DFT results

Nb4NiPdS8 (space group P-1, No. 2) by HSE (remark: doubtful: it includes the strain energy of another functional's geometry) -> energy of mixing ΔE_mix (reference states: Nb2PdS4 and Nb2NiS4, both in space group C2/m) 6.926 meV atom⁻¹